DFT results

Calculations on NaTl3(SeO3)2 (space group P-3m1) with r2SCAN shifted to the HSE06 gap yield a refractive index at 589 nm (across c) of 2.09 and a refractive index at 589 nm (along c) of 2.08.

With r2SCAN+U shifted to the HSE06 gap, we obtain for Rb2FeSbF6 (space group I4/mmm) a refractive index at long wavelengths of 1.64, an electronic permittivity of 2.68, a refractive index at 589 nm of 1.71, a birefringence at long wavelengths of 0.029, a birefringence at 589 nm of 0.038 and an onset of direct absorption at 1 per μm of 2.15 eV.

Calculations on CaPtP (space group I41md) with r2SCAN yield a unscreened plasma energy of free electrons of 4.12 eV, a least unscreened plasma energy over polarisations of 3.79 eV, a lowest plasmon of 14.76 eV, a sunlight absorbed by an opaque piece of 50 %, a daylight through a 10 nm film of 31 % and a width of hyperbolic range of 0.00 eV.

With r2SCAN+U, we obtain for HgNiGe2O6 (space group C2/c) an electron mass (at 19° from the normal to the ab plane) of 0.28 m_e, an electron mass (along b) of 0.37 m_e and an electron mass (at 19° from a) of 0.40 m_e.

Calculations on TlLaP2Se6 (space group P21/c) with r2SCAN+rVV10 yield a nearest neighbours (P–Se) of 2.16 Å, a nearest neighbours (La–Se) of 3.10 Å and a nearest neighbours (Tl–Se) of 3.29 Å.

With r2SCAN+U, we obtain for MoO(PO4) (space group Pnma) a gap slope with pressure of -21.3 meV/GPa, a calculated gap slope with log volume of 1.07 eV, a calculated least direct gap slope with log volume of 2.10 eV, a log moment slope with log volume of -0.02 and a hydrostatic bulk modulus of 49.9 GPa.

With HSE06, we obtain for AgSbSCl2 (space group Cmcm) a calculated least direct gap of 1.71 eV, a calculated band gap with spin-orbit coupling of 1.66 eV and a calculated least direct gap with spin-orbit coupling of 1.66 eV.

With r2SCAN+rVV10, we obtain for Ta4Pd3Se16 (space group C2/m) an energy of formation of -0.7 eV/atom.

Calculations on Cs2ScGaS4 (space group Fddd) with r2SCAN+rVV10 yield a mean Bader basin volume (Cs) of 40.2 Å³, a mean Bader basin volume (Sc) of 11.2 Å³, a mean Bader basin volume (Ga) of 12.6 Å³ and a mean Bader basin volume (S) of 37.5 Å³.

With r2SCAN, we obtain for MgZr2Ni (space group P4mm) a mean Bader basin volume (Mg) of 8.1 Å³, a mean Bader basin volume (Zr) of 22.4 Å³ and a mean Bader basin volume (Ni) of 24.1 Å³.

Calculations on C14H11F2N3S (space group P-1) with r2SCAN+rVV10 yield a field gradient Vzz (S) of -22.4 ×10²¹ V/m², a field gradient's asymmetry (S) of 0.85, a quadrupole coupling size (S) of 37.6 MHz and a highest NQR line (S) of 20.9 MHz.

Calculations on Ca2Co12As7 (space group P-6) with r2SCAN yield a mean Bader charge (Ca) of 1.35 e, a mean Bader charge (Co) of 0.10 e and a mean Bader charge (As) of -0.56 e.